[PET-MAD-S 1.6 (machine-learned potential)] MgCd₂S₂Se (I4̄m2, #119), +0.8% biaxial strain in the (001) plane: strain energy = 0.450 meV atom⁻¹, mean in-plane stress σ∥ (positive = tensile) = 0.353 GPa
[LDA] LiCd2GaS4 (I-42m), -1.5% biaxial strain in the (001) plane: strain energy = 1.634 meV atom⁻¹, mean in-plane stress σ∥ (positive = tensile) = -0.762 GPa
[PET-OMat-S (machine-learned potential)] zinc-blende SiGe (F-43m), +2.25% uniaxial strain along [110], other dimensions held: strain energy = 4.910 meV atom⁻¹, uniaxial stress (tension positive) = 3.175 GPa
[PBEsol] TaRu₅Si₄ (P4/mmm, #123), +0.75% biaxial strain in the (110) plane (remark: doubtful): strain energy = 1.938 meV atom⁻¹
[MACE-MPA-0 (machine-learned potential)] tetragonal PdO (P42/mmc), +3% uniaxial strain along [001], other dimensions held: strain energy = 9.206 meV atom⁻¹, uniaxial stress (tension positive) = 7.439 GPa
[optB88-vdW] SnGeSeTe (P21/m), +2% uniaxial strain along [010], other dimensions held: strain energy = 2.138 meV atom⁻¹, uniaxial stress (tension positive) = 1.185 GPa
[r2SCAN] 8H-SiC, +3% uniaxial strain along [0001], other dimensions held: strain energy = 15.87 meV atom⁻¹, uniaxial stress (tension positive) = 16.08 GPa
[r2SCAN+rVV10] Ga₄NP₂As (I4̄2m, #121), +5.4% shear strain between [110] and [001]: strain energy = 13.65 meV atom⁻¹, shear stress component = 4.503 GPa
[r2SCAN+D3(BJ)-ATM] Ba₂SrCl₆ (P6̄2m, #189), +4.5% shear strain between [1-100] and [0001]: strain energy = 3.774 meV atom⁻¹, shear stress component = 0.976 GPa
[PBEsol] GeSi3 (Pmma), +2% uniaxial strain along [100]: strain energy = 3.784 meV atom⁻¹, uniaxial stress (tension positive) = 2.916 GPa
[PET-OMat-S (machine-learned potential)] KRbLaYTe₄ (P2/m, #10), +1.6% biaxial strain in the (001) plane: strain energy = 3.027 meV atom⁻¹, mean in-plane stress σ∥ (positive = tensile) = 0.762 GPa
[PET-MAD-S 1.6 (machine-learned potential)] BaGeAs2O8 (C2/m), -2% biaxial strain in the (001) plane: strain energy = 7.017 meV atom⁻¹, mean in-plane stress σ∥ (positive = tensile) = -4.115 GPa